double perovskite SmBa2SbO6 by r2SCAN → average Bader volume of Ba 23.5 Å3, average Bader volume of Sm 14.4 Å3, average Bader volume of Sb 8.7 Å3, average Bader volume of O 14.2 Å3
cubic V2CrO7 (Pa-3) by r2SCAN+U → net magnetization 0.16 T
VO(AsO4) (Cc) by r2SCAN → abs(C_Q) for As 25.2 MHz, highest As NQR frequency 13.8 MHz
tetragonal GaRu5Sc2B2 (P4/mbm) by r2SCAN → abs(C_Q) for Ga 14.7 MHz, highest Ga NQR frequency 7.36 MHz, V_zz(B) 0.20 ×10²¹ V/m², (V_xx − V_yy)/V_zz at the B site 0.66, abs(C_Q) for B 0.193 MHz, highest B NQR frequency 0.103 MHz
Dion–Jacobson potassium calcium niobate (P2_1/m) by r2SCAN → hole eff. mass (a direction) 1.4 m₀, hole effective mass along [010] 12 m₀
La4ScTe5 (I4/mmm) by r2SCAN+rVV10 → ⟨q_Bader⟩(La) 1.46 e, ⟨q_Bader⟩(Sc) 1.56 e, ⟨q_Bader⟩(Te) -1.48 e
monoclinic Ag3K4O6 (C2/m) by r2SCAN → per-atom electron population of the occupied K(3p) states 5.9, centroid of the occupied K 3p PDOS (E_VBM = 0) -13.54 eV, per-atom electron population of the occupied Ag(4d) states 9.2, centroid of the occupied Ag 4d PDOS (E_VBM = 0) -5.11 eV, per-atom electron population of the occupied O(2p) states 5.0, centroid of the occupied O 2p PDOS (E_VBM = 0) -3.02 eV
monoclinic Pd2MgCa2 (C2/c) by r2SCAN → abs(C_Q) for Mg 9.21 MHz, highest Mg NQR frequency 2.72 MHz, V_zz(Pd) -11.1 ×10²¹ V/m², (V_xx − V_yy)/V_zz at the Pd site 0.16, abs(C_Q) for Pd 176 MHz, highest Pd NQR frequency 52.7 MHz
BaRhSbO6 (P312) by r2SCAN → per-atom electron population of the occupied Ba(5p) states 5.9, centroid of the occupied Ba 5p PDOS (E_VBM = 0) -10.88 eV, per-atom electron population of the occupied Rh(4d) states 6.7, centroid of the occupied Rh 4d PDOS (E_VBM = 0) -4.11 eV, per-atom electron population of the occupied Sb(5s) states 0.7, centroid of the occupied Sb 5s PDOS (E_VBM = 0) -8.02 eV
tetragonal CuMgLaSi2 (I-4m2) by r2SCAN → L* 75, a* coordinate in CIELAB color space -1, b* value -3, CIE 1976 a,b chroma 3
Y2Zr2O7 (P21) by r2SCAN shifted to the HSE06 gap → long-wavelength refractive index 2.01, ε_inf 4.02, refractive index n (λ = 589 nm) 2.04, long-wavelength birefringence 0.053, birefringence at 589 nm 0.057, ν_d 42
orthorhombic Zn2CoZr (Cmcm) by r2SCAN → E_f -0.18 eV/atom
cubic InY3 (Pm-3m) by r2SCAN → imaginary dielectric function ε_2 (interband only) at 0.5 eV 41, imaginary dielectric function ε_2 (interband only) at 0.75 eV 33, imaginary dielectric function ε_2 (interband only) at 1 eV 30, imaginary dielectric function ε_2 (interband only) at 1.25 eV 35, imaginary dielectric function ε_2 (interband only) at 1.5 eV 35, imaginary dielectric function ε_2 (interband only) at 2 eV 12
tetragonal Ta3Si (I-4) by r2SCAN → product of resistivity and electron mean free path along the least favourable axis 44.4 ×10⁻¹⁶ Ω m²
rhombohedral Al8MgLa3 (R3m) by r2SCAN → product of resistivity and electron mean free path along the least favourable axis 25.5 ×10⁻¹⁶ Ω m²
orthorhombic InY3C3 (Pmma) by r2SCAN → imaginary dielectric function ε_2 (interband only) at 3 eV 9.7, imaginary dielectric function ε_2 (interband only) at 5 eV 7.2
tetragonal Ni4Y2GeSb3 (P-4m2) by r2SCAN → Re ε_r at 633 nm wavelength 2.2, imaginary part of the dielectric function at 633 nm 17
monoclinic AuBa4O (P2_1/m) by r2SCAN (remark: metallic, and in good metals electrons carry most of the heat) → Pugh's ratio B/G 2.19, compressional wave velocity 2.32 km/s, S-wave velocity V_S 1.24 km/s, mean acoustic wave velocity 1.38 km/s, Debye temperature (Θ_D) 114 K, κ_L,min 0.20 W m⁻¹ K⁻¹
tetragonal HfMnSr2O6 (I4/m) by r2SCAN+U → electron density-of-states effective mass 2.1 m₀, conduction-band effective DOS at room temperature 7.4e+19 cm^-3, gap to the next-higher conduction band in the same spin channel 0.03 eV, effective mass of holes 1.9 m₀, m*_DOS,h 5.6 m₀, effective density of states in the valence band at room temperature 3.3e+20 cm^-3
tetragonal FeWNb6 (I4/mmm) by r2SCAN → net magnetization 0.00 μB per atom
tetragonal AlIn3Sr (I4mm) by r2SCAN → free-carrier plasma frequency 4.19 eV, Fermi velocity v_F (rms) 9.60 ×10⁵ m/s, λ × ρ_0 28.6 ×10⁻¹⁶ Ω m², lowest Drude plasma frequency 2.59 eV, maximum plasma energy ħω_p 4.79 eV, ρλ along the most favorable axis 22.6 ×10⁻¹⁶ Ω m²
Y5Cr2C7 (Cmmm) by r2SCAN → Y 4d projected DOS at the Fermi level (states/eV per Y atom) 0.31, Cr 3d projected DOS at the Fermi level (states/eV per Cr atom) 0.70, C 2p projected DOS at the Fermi level (states/eV per C atom) 0.086
Nd2WO6 (C2/c) by r2SCAN → E_f -3.23 eV/atom; vs experiment: formation enthalpy = -2831 kJ/mol
trigonal Au2PdMg6 (P-3m1) by r2SCAN → Re ε_r at 633 nm wavelength -20, imaginary part of the dielectric function at 633 nm 22